## WMoS4, sheet
DFT-r2SCAN results
ionization potential: 6.0 eV

## antimony sulfide (Sb₂S₃), isolated sheet
PBE+D3(BJ) results
ionization potential: 6.0 eV

## GeSnSSe₃, isolated sheet
DFT-HSE06 results
remark: doubtful
ionization potential: 6.4 eV

## Bi₂Al₂As₃I₃, isolated sheet, on the lattice of Bi2Al2As3Br3
optB86b-vdW results
remark: doubtful
ionization potential: 5.1 eV

## Hf₂ZrS₂Se₄, isolated sheet
r²SCAN+rVV10 results
remark: doubtful
ionization potential: 6.1 eV

## GeBi₂S₂Te₂, isolated sheet, +3.2% uniaxial strain in its plane, at right angles to a shortest lattice vector
WC results
remark: doubtful
ionization potential: 5.4 eV

## SnMgO2, sheet
DFT-PBEsol results
ionization potential: 5.1 eV

## copper tungsten sulfide (Cu₂WS₄), isolated sheet
DFT-r2SCAN results
ionization potential: 5.9 eV

## BiSbSTe₂, isolated sheet, +1% biaxial strain in its plane
DFT-HSE06 results
remark: doubtful: the step to a band edge, which was taken from another method's bands, may not hold here
ionization potential: 5.6 eV

## HfSn₂S₅Se, isolated sheet, +1.5% biaxial strain in its plane
SCAN results
remark: doubtful
ionization potential: 6.8 eV

## gallium(II) sulfide (GaS), isolated sheet, -0.75% uniaxial strain in its plane, at right angles to a shortest lattice vector
PBE+SOC results
ionization potential: 6.3 eV

## gallium selenide (GaSe), isolated sheet, +1.5% uniaxial strain in its plane, at right angles to a shortest lattice vector
HSE06@PBE results
ionization potential: 6.3 eV

## Li₄OI₂, isolated sheet, +0.75% biaxial strain in its plane
MS2 results
ionization potential: 6.1 eV

## boron nitride (BN), isolated sheet
DFT-PBE results
ionization potential: 5.8 eV

## ZrPtS₂Se₂, isolated sheet
DFT-HSE06 results
remark: doubtful
ionization potential: 6.3 eV

## Sn₃PbS₂Se₂, isolated sheet, -1.5% biaxial strain in its plane
PBE0@PBE results
remark: doubtful
ionization potential: 4.9 eV

## BiSbTe₃, isolated sheet
BLYP results
remark: doubtful
ionization potential: 5.0 eV

## chromium(III) oxychloride (CrOCl), isolated sheet, +0.8% biaxial strain in its plane
RPBE+U results
ionization potential: 7.2 eV

## InSe, sheet
PBE0@PBE results
ionization potential: 6.7 eV

## gallium telluride (GaTe), isolated sheet, +6% uniaxial strain in its plane, at right angles to a shortest lattice vector, other dimensions held
HSE06@PBE results
ionization potential: 5.6 eV

## Hf₂ZrS₄Se₂, isolated sheet, +1.6% uniaxial strain along a shortest lattice vector
DFT-PBEsol results
ionization potential: 6.1 eV

## W₃MoSe₈, isolated sheet, on the lattice of W3MoS8
PW91 results
ionization potential: 5.1 eV

## tungsten ditelluride (WTe₂), isolated sheet, +1% biaxial strain in its plane
WC results
ionization potential: 4.7 eV

## PbSnO₂, isolated sheet
DFT (LDA) results
ionization potential: 4.8 eV